Crystal  System  Functional  Remark  Initial-state contribution to the F 1s core-level shift relative to F bonded to W in gas-phase WF6 [eV]
amorphous InGaZnO4 with 6.9 OH groups/nm²  F atom (in F4W; bonded to W) of the adsorbed product of the step O-H* + O-WF5* → (O)2WF4* + HF (earlier: WF6 binds at O-H and loses F as HF), surface coverage 0.86 nm⁻²  r2SCAN ΔSCF on r2SCAN+rVV10 geometries  not checked against measurements; one small patch, and a learned potential made the glass; the surface is metastable, as it has a lower form; the product may have lower forms  -1.62
surface-fluorinated (-111)-oriented monoclinic HfO2 (fluorine areal density 18.3 nm⁻²)  F atom (bonded to W; F-W 1.82 Å) of intact adsorbed WF6, surface coverage 0.76 nm⁻²  r2SCAN ΔSCF on r2SCAN+rVV10 geometries  not checked against measurements; the surface is metastable, as it has a lower form; a bond of the surface opens  1.42